{"compound": "Al₂CoMn", "space_group": "#123", "system": "double counting: fixed, kelvin: 600", "method": "PBEsol+DMFT at 600 K with a fixed double counting", "relative DMFT spectral weight of the magnetic ions at the poorer gap edge (taken as 0 for no gap or a gap set by a wide band) [%]": 0.0}
{"compound": "Co₂CsAs₂", "space_group": "#139", "system": "double counting: fixed, kelvin: 600", "method": "PBEsol+DMFT at 600 K with a fixed double counting", "relative DMFT spectral weight of the magnetic ions at the poorer gap edge (taken as 0 for no gap or a gap set by a wide band) [%]": 0.0}
{"compound": "C14 Laves phase Tc₂Sc", "space_group": "#194", "system": "double counting: fixed, kelvin: 600", "method": "PBEsol+DMFT at 600 K with a fixed double counting", "relative DMFT spectral weight of the magnetic ions at the poorer gap edge (taken as 0 for no gap or a gap set by a wide band) [%]": 0.0}
{"compound": "Heusler SnMnCo₂", "system": "double counting: fixed, kelvin: 600", "method": "PBEsol+DMFT at 600 K with a fixed double counting", "relative DMFT spectral weight of the magnetic ions at the poorer gap edge (taken as 0 for no gap or a gap set by a wide band) [%]": 0.0}
{"compound": "Fe₆ZnO₇", "space_group": "#148", "system": "double counting: following, kelvin: 600", "method": "PBEsol+DMFT at 600 K", "relative DMFT spectral weight of the magnetic ions at the poorer gap edge (taken as 0 for no gap or a gap set by a wide band) [%]": 0.0}
{"compound": "CrInO₃", "space_group": "#148", "system": "double counting: following, kelvin: 600", "method": "PBEsol+DMFT at 600 K", "relative DMFT spectral weight of the magnetic ions at the poorer gap edge (taken as 0 for no gap or a gap set by a wide band) [%]": 69}
{"compound": "MoMnRh2", "space_group": "P4/mmm", "system": "double counting: fixed, kelvin: 600", "method": "PBEsol+DMFT at 600 K with a fixed double counting", "relative DMFT spectral weight of the magnetic ions at the poorer gap edge (taken as 0 for no gap or a gap set by a wide band) [%]": 0.0}
{"compound": "Cu₂MnP₂", "space_group": "#115", "system": "double counting: fixed, kelvin: 600", "method": "PBEsol+DMFT at 600 K with a fixed double counting", "relative DMFT spectral weight of the magnetic ions at the poorer gap edge (taken as 0 for no gap or a gap set by a wide band) [%]": 0.0}
{"compound": "Heusler MnRu₂Si", "space_group": "#225", "system": "double counting: fixed, kelvin: 600", "method": "PBEsol+DMFT at 600 K with a fixed double counting", "relative DMFT spectral weight of the magnetic ions at the poorer gap edge (taken as 0 for no gap or a gap set by a wide band) [%]": 0.0}
{"compound": "Mn₂CaAs₂", "space_group": "#164", "system": "double counting: following, kelvin: 600", "method": "PBEsol+DMFT at 600 K", "relative DMFT spectral weight of the magnetic ions at the poorer gap edge (taken as 0 for no gap or a gap set by a wide band) [%]": 34}